bixbyite In2O3 (Ia-3), Ga on In's site next to a vacancy of In by HSE (remark: the host may rearrange around Ga_In–v_In(+1)) -> (+1/0) level relative to the valence band maximum 0.83 eV, donor ionization energy (+1/0) 1.78 eV
CdGa4Sb4Se (R3m), Sb on Se's site by DD-RSH-CAM -> acceptor ionization energy (0/-1) 0.03 eV, (0/-1) level's depth below the conduction band minimum 0.88 eV
AsS (Pbcn), F on S's site, site 8d at 0.13 0.12 0.45 by r2SCAN+rVV10 with HSE06 band edges -> (+1/-1) level relative to the valence band maximum 0.66 eV, (+1/-1) level's depth below the conduction band minimum 0.55 eV
kermesite (Sb₂OS₂) (P-1, #2), F_S center, Wyck. 2i, x/a = 0.49, y/b = 0.21, z/c = 0.81 by r2SCAN+rVV10 with HSE06 band edges -> (+1/-1) level relative to the valence band maximum 1.73 eV, (+1/-1) level's depth below the conduction band minimum 0.23 eV
HfO₂ (Pca2₁, #29), Ti_Hf–Al_Hf by r²SCAN (remark: the host may rearrange around Al_Hf–Ti_Hf(+1)) -> (+1/0) level relative to the valence band maximum 0.01 eV
WOF₄ (I4, #79), N_O center by HSE (remark: further charges may be stable) -> (+3/+1) level relative to the valence band maximum 1.89 eV, (+3/+1) level's depth below the conduction band minimum 4.39 eV, (+1/0) level relative to the valence band maximum 2.27 eV, donor ionization energy (+1/0) 4.01 eV, acceptor ionization energy (0/-1) 3.27 eV, (0/-1) level's depth below the conduction band minimum 3.01 eV
La₃BO₃N₂ (Pnma, #62), V_B center by r2SCAN with HSE06 band edges -> (+3/+2) level relative to the valence band maximum 0.78 eV, (+3/+2) level's depth below the conduction band minimum 1.37 eV, (+2/+1) level relative to the valence band maximum 1.13 eV, (+2/+1) level's depth below the conduction band minimum 1.02 eV, (+1/0) level relative to the valence band maximum 1.49 eV, donor ionization energy (+1/0) 0.66 eV
CaGa₂As₂ (R-3m, #166), Sn_As center by HSE -> acceptor ionization energy (0/-1) 0.00 eV, (0/-1) level's depth below the conduction band minimum 0.40 eV
KCuS (Pnma), S vacancy by r2SCAN+rVV10 with HSE06 band edges (remark: further charges may be stable) -> (+1/0) level relative to the valence band maximum 0.52 eV, donor ionization energy (+1/0) 2.42 eV
La4Si2O7Se3 (I41/amd), N on Se's site, site 4b at 0 0.25 0.38 by r2SCAN with HSE06 band edges (remark: further charges may be stable) -> acceptor ionization energy (0/-1) 0.67 eV, (0/-1) level's depth below the conduction band minimum 2.66 eV
BaAu₂O₄ (I4₁/a, #88), Auᵢ center by HSE (remark: further charges may be stable) -> (+1/0) level relative to the valence band maximum 2.44 eV, donor ionization energy (+1/0) 0.66 eV
zircon-type YAsO₄ (I4₁/amd, #141), V_As center by r2SCAN with HSE06 band edges (remark: further charges may be stable) -> (-3/-4) level relative to the valence band maximum 4.31 eV, (-3/-4) level's depth below the conduction band minimum 1.80 eV, (-4/-5) level relative to the valence band maximum 4.36 eV, (-4/-5) level's depth below the conduction band minimum 1.75 eV
K₂Ge(IO₃)₆ (R-3, #148), Hᵢ center by r2SCAN with HSE06 band edges -> (+1/-1) level relative to the valence band maximum 2.79 eV, (+1/-1) level's depth below the conduction band minimum 1.74 eV
Ba₂Si₅N₈ (Pmn2₁, #31), P_Si center, Wyck. 2a, frac. coords. 0 0.95 0.69 by DD-RSH-CAM (remark: further charges may be stable) -> (+1/-1) level relative to the valence band maximum 4.71 eV, (+1/-1) level's depth below the conduction band minimum 0.21 eV
Rb₂AgNbS₄ (Fddd, #70), F_S center by HSE -> (+1/0) level relative to the valence band maximum 1.82 eV, donor ionization energy (+1/0) 1.31 eV, acceptor ionization energy (0/-1) 2.85 eV, (0/-1) level's depth below the conduction band minimum 0.28 eV
perovskite KMgF₃ (Pm-3m, #221), Mgᵢ center by r2SCAN with HSE06 band edges (remark: further charges may be stable) -> (+2/+1) level relative to the valence band maximum 7.32 eV, (+2/+1) level's depth below the conduction band minimum 2.28 eV, (+1/0) level relative to the valence band maximum 8.65 eV, donor ionization energy (+1/0) 0.96 eV